{"formula": "AsH2(tBu) adsorbed on bare Cu(111)", "case": "coverage 1.14 per nm², intact", "xc": "r2SCAN+rVV10", "shortest adsorbate–surface As–Cu distance [Å]": 2.35}